At the rev-vdW-DF2 level, CdI2-type MnI₂ (under 8 GPa) (remark: not the ground state) shows a magnetic moment of 1.67 μ_B/atom.

At the r2SCAN meta-GGA level, Co1 Rh1 Ru2 (Pmm2, #25) (+2% (001) biaxial strain) shows a magnetic moment of 0.00 μ_B/atom.

At the DFT (PBE) level, Fe1 Ni4 Pt1 (P3m1, #156) (-0.5% (0001) biaxial strain) shows a magnetic moment of 0.89 μ_B/atom.

At the DFT (PBE) level, Co7 Fe1 (Cmm2, #35) (-1% [010] uniaxial strain) shows a magnetic moment of 1.70 μ_B/atom.

At the r2SCAN meta-GGA level, FeCoPd2 (Fm-3m) shows a magnetic moment of 1.45 μ_B/atom.

According to r2SCAN meta-GGA, O4 Ta1 Ti1 (Cmmm, #65) has a magnetic moment of 0.13 μ_B/atom.

At the DFT (PBE) level, Al2 Pt1 Ti1 (Fm3̄m, #225) shows a magnetic moment of 0.53 μ_B/atom.

According to DFT-LDA, Au3 Co3 Fe2 (P4mm, #99) has a magnetic moment of 1.30 μ_B/atom.